First-principles data

| Crystal | Space group | Case | Method | Result |
|---|---|---|---|---|
| tetragonal CdCu2GeSe4 | - | substitutional Bi impurity at the Cd site, sublattice concentration 1/5 | r²SCAN0 | net spin moment of the cell 1 μB; largest spin moment on one atom 0.311 μB |
| BaBS3 | P1, no. 1 | neutral B vacancy (site 2 of 2), 30-atom simulation cell | HSE06 | mean outward shift of the defect site's first shell of neighbours -0.299 Å; largest shift of a host atom 1.179 Å |
| Al2Zn3Pd2 (001) | C2/m, no. 12 | thickness t = 12.6 Å | HSE06 | density of states within about 0.2 eV of the Fermi level 0.247 states/eV per atom |
| ZnNi2Ca2 (100) | Immm, no. 71 | thickness t = 8.2 Å | r2SCAN | mean distance to the nearest neighbour 2.539 Å; distance between the film's outermost nuclei 6.551 Å; shortest distance between two atoms 2.315 Å |
| Mo5VTi2 | I4/mmm, no. 139 | substitutional Ta impurity at the vanadium site, sublattice concentration 1/4 | r²SCAN+SOC | substitution energy -0.21 eV |
| Zr2CuSb3 | P-4m2, no. 115 | neutral Cu vacancy, 24-atom simulation cell | rSCAN | density of states within about 0.4 eV of the Fermi level 0.506 states/eV per atom |
| MoVSb4 | Cm, no. 8 | substitutional Re impurity at the Mo site, sublattice concentration 1/6 | PBEsol | density of states within about 0.4 eV of the Fermi level 0.542 states/eV per atom |
| Fe8Zr2Si3Ge | Amm2, no. 38 | - | HISS | calculated band gap 0.00 eV |